Simulation summary

## SnZrNb2S8 [P3m1, No. 156], Pb dopant on a Sn site, 1 in 4
r2SCAN+D3(BJ) results
substitutional energy: 1.55 eV

## ZrPdAg [P63/mmc], (11-20) surface, 9.4 Å film
HSE12s results
electron work function: 3.99 eV

## LaAg3In2 [P63/mmc, No. 194], neutral La monovacancy, 36-atom cell
DFT (PBEsol) results
remark: doubtful
density of electronic states g(E) within roughly 0.4 eV on either side of the Fermi level: 0.457 states/eV per atom

## LaFAt2 [R3m, No. 160], nanosheet, 3 layers
r2SCAN+D3(BJ) results
remark: doubtful: the result may have an error that comes from the set-up or the analysis
VBM depth below vacuum: 5.98 eV